DFT results

DD-r²SCANH predicts that Li2Ga2S3Se (C2) (under +2.25% shear between [001] and [010]) has a theoretical band gap of 4.7 eV.